DFT results

[r2SCAN meta-GGA] Ba₃Sb₂O₆ (space group C2/m): calculated lowest direct energy gap with spin–orbit effects = 1.57 eV
[r2SCAN+rVV10] CsTlRe₂O₈ (space group P-3m1): calculated lowest direct energy gap with spin–orbit effects = 3.95 eV
[r2SCAN+rVV10] MgMoTeO₆ (space group P2₁2₁2): calculated lowest direct energy gap with spin–orbit effects = 3.37 eV
[r2SCAN meta-GGA] Sr₃WN₄ (space group Pbca): calculated lowest direct energy gap with spin–orbit effects = 2.81 eV
[r2SCAN+rVV10] LaBi₃S₆ (space group P2₁/m): calculated lowest direct energy gap with spin–orbit effects = 1.11 eV
[r2SCAN+rVV10] YBi₂S₄Cl (space group C2/m): calculated lowest direct energy gap with spin–orbit effects = 1.78 eV
[r2SCAN meta-GGA] LiAcOS (space group P4/nmm): calculated lowest direct energy gap with spin–orbit effects = 3.63 eV
[r2SCAN meta-GGA] LiPbBrF₂ (space group Cmcm): calculated lowest direct energy gap with spin–orbit effects = 3.94 eV
[r2SCAN meta-GGA] Li₂HgGeO₄ (space group I-42m): calculated lowest direct energy gap with spin–orbit effects = 2.01 eV
[r2SCAN meta-GGA] CeTa₄O₁₂ (space group I4/mmm): calculated lowest direct energy gap with spin–orbit effects = 1.43 eV
[r2SCAN+rVV10] TlCeCuSe₃ (space group Cmcm): calculated lowest direct energy gap with spin–orbit effects = 0.56 eV
[r2SCAN+rVV10] Cd2SbCl (space group I-42d): calculated lowest direct energy gap with spin–orbit effects = 0.79 eV
[r2SCAN+rVV10] Rb₂TlCd₂Br₇ (space group I4/mmm): calculated lowest direct energy gap with spin–orbit effects = 2.55 eV
[r2SCAN+rVV10] Cs₂ThI₆ (space group Fm-3m): calculated lowest direct energy gap with spin–orbit effects = 3.16 eV
[r2SCAN+rVV10] C16H12Cl2HgN4O2 (space group P-1): calculated lowest direct energy gap with spin–orbit effects = 2.67 eV
[r2SCAN+rVV10] Hg₃TiO₂F₆ (space group R-3m): calculated lowest direct energy gap with spin–orbit effects = 1.34 eV